formula	case	functional	remark	core-level C 1s binding energy (from the vacuum level of the adsorbate-free surface, calibrated to one measured line) [eV]
clean anatase TiO2(101) surface	C atom (bonded to O and 2 C, and to O of the surface) of intact adsorbed hexafluoroacetylacetone (enol), coverage 0.86 per nm²	HSE06 ΔSCF on r2SCAN+rVV10 geometries	its lab check passed, but had no case like this; at best metastable, as a reacted form is lower	294.19
bare α-quartz SiO2(0001), closed by siloxane bridges	C atom (bonded to 3 H and C; one of 2 alike) of intact adsorbed AlMe2(OiPr), coverage 0.70 per nm²	HSE06 ΔSCF on r2SCAN+rVV10 geometries	its lab check passed, but had no case like this	290.59